We ran DFT-r2SCAN on the (210) Ca₃MgO₄ surface in Pm-3m and found that its specific surface energy is 1.2 J/m².
When the (101) LaCo₈Si₅ surface in I4/mcm is calculated with DFT-r2SCAN, the specific surface energy is 2.1 J/m².